Within RPBE//rev-vdW-DF2, decomposition of Al(CH₃)I* to AlI* + CH₃* on D0₂₃-structured (I4/mmm) ZrAl₃(110) with Al termination (remark: this method puts whole depositions too far uphill) is found to have a ΔEr (each adsorbed species calculated separately) of 0.26 eV.
Within rev-vdW-DF2, the conversion of one adsorbed N₂H₄ to 2 adsorbed NH₂ species on the iridium (111) surface precovered by PF₃ at an areal density of 2.9 per nm² (1.03 nm² surface supercell) (remark: not checked against measurements) is found to have a ΔEr (each adsorbed species calculated separately) of -1.01 eV.
the reaction MoHCp2* → MoCp2* + H* on Si-terminated hexagonal MoSi2(10-11) was studied in r²SCAN+rVV10//rev-vdW-DF2 (remark: this method puts whole depositions too far uphill; the surface itself rearranges), where its ΔEr (each adsorbed species calculated separately) equals -0.81 eV.
the reaction SiClN(C(CH3)(NCH3))(CH3)* → SiN(C(CH3)(NCH3))(CH3)* + Cl* on Sc/Si-terminated ScSi(010) (axes c < a < b) was studied in RPBE//rev-vdW-DF2 (remark: not checked against measurements), where its ΔEr (each adsorbed species calculated separately) equals -1.37 eV.